Simulation summary

VIrCoGa (F-43m), Pd substituting for Co, 1 in 8 / r²SCAN / lattice constant a 5.951 Å / mean distance from the doped site to its 8 nearest neighbours 2.630 Å / change in volume per atom 1.022 %
monoclinic Sr$_7$In$_3$O$_2$ (P2/m), neutral indium-site vacancy (next to 12 Sr), 24-atom supercell, elemental reference states / LDA / defect formation energy 3.02 eV
TaSn3S6Se2, neutral Sn vacancy (next to 6 S) in a sheet, 36-atom cell / r²SCAN / density of states within about 0.4 eV of the Fermi level 0.248 states/eV per atom
tetragonal Hf$_2$Ti$_2$BiSb (I4mm), (100) surface, film thickness 7.9 Å / r²SCAN / density of states within about 0.2 eV of the Fermi level 1.108 states/eV per atom
rhombohedral MgCd$_4$Se$_2$Te$_3$ (R3m), (11-20) surface, film thickness 4.5 Å / r²SCAN / ionization potential 5.88 eV
tetragonal VTaNbC$_3$ (I4mm) / vdW-DF2 / density of states within about 0.2 eV of the Fermi level 0.432 states/eV per atom
Ta5NbMo6 (Immm), (001) surface, 20.3 Å film / vdW-DF3-opt2 (remark: doubtful: it includes the strain energy of another functional's geometry) / surface energy 3.03 J/m²
B2 ruthenium monosilicide, rhodium replacing silicon, 1 of 16 replaced / MACE-MPA-0 (machine-learned potential) / substitution energy 1.84 eV
palmierite-type barium orthovanadate, ruthenium replacing vanadium, 1 of 8 replaced / MS-PBEl / net spin moment of the cell 1 μB / largest spin moment on one atom 0.562 μB
SrTiIr (P4/nmm), (100) surface, 10.7 Å film / LDA / work function 2.43 eV
δ-Pd$_2$Al$_3$, tungsten replacing palladium, 1 of 18 replaced / MS-PBEl / density of states within about 0.4 eV of the Fermi level 0.322 states/eV per atom
trigonal Ti$_3$Ta$_3$C$_4$Si$_2$ (P-3m1), neutral silicon-site vacancy, 48-site supercell / r²SCAN-L / density of states within about 0.4 eV of the Fermi level 0.372 states/eV per atom
HfZr2Se3Te3 (Cm), sheet, 1 layer / LDA (remark: doubtful: it includes the strain energy of another functional's geometry) / energy of formation -1.05 eV per atom
cubic SrPdP (P2$_1$3) / PBEsol / energy of formation -1.03 eV per atom
tetragonal CaYRh$_2$ (P4/mmm) / EV93 / density of states within about 0.4 eV of the Fermi level 0.424 states/eV per atom
BaSrAl4Ge4 (Cmmm) / r²SCAN (remark: doubtful: it relaxed to a cell whose proportions differ from the given one's by over 8%) / volume 23.1 Å³ per atom